DFT results

[r2SCAN meta-GGA] calcium rhenium oxide CaRe2O6 in C2/m, no. 12, nonmagnetic calculation: E_f = -2.10 eV per atom
[optB86b-vdW] lead tin bromide PbSnBr4 in Pmn21, no. 31: E_f = -0.86 eV per atom
[r2SCAN+rVV10] hafnium vanadium fluoride HfVF8 in Cmmm, no. 65: E_f = -3.55 eV per atom
[r2SCAN+U] lithium vanadium molybdenum chloride LiVMoCl6 in P312, no. 149: E_f = -1.50 eV per atom
[r2SCAN+U] nickel cobalt oxide Ni3Co3O8 in Pmm2, no. 25: E_f = -1.10 eV per atom
[DFT (PBE)] titanium nickel germanide Ti4Ni5Ge4 in P-43m, no. 215: E_f = -0.60 eV per atom
[r2SCAN meta-GGA] barium strontium ruthenium oxide BaSrRu2O6 in I4/mmm, no. 139: E_f = -2.02 eV per atom
[r2SCAN+rVV10] double perovskite CrFeLa2O6 in R-3, no. 148: E_f = -3.04 eV per atom
[DFT (PBE)] Er2Mg3 intermetallic in I4/mmm, no. 139, nonmagnetic calculation: E_f = -0.05 eV per atom
[r2SCAN+rVV10] spinel CdIn2O4 in Fd-3m: E_f = -1.75 eV per atom
[r2SCAN+U] Na2CrO4 in Fd-3m: E_f = -1.97 eV per atom [measured: Na2CrO4 (Cmcm): formation enthalpy = -317.6 kcal/mol (298 K)]
[r2SCAN meta-GGA] lithium magnesium aluminum fluoride LiMgAlF6 in P-31c, no. 163: E_f = -3.72 eV per atom
[r2SCAN+rVV10] cesium chromium fluoride CsCr2F6 in P212121, no. 19: E_f = -3.06 eV per atom
[DFT (PBE)] AcCdTl intermetallic in P-62m, no. 189: E_f = -0.35 eV per atom
[r2SCAN meta-GGA] VCrAlLiO7 in C2, no. 5: E_f = -2.48 eV per atom
[DFT (PBE)] NH4Cl in R3m, no. 160: E_f = -0.61 eV per atom [measured: NH4Cl (β): formation enthalpy = -315.39 kJ/mol (298 K)]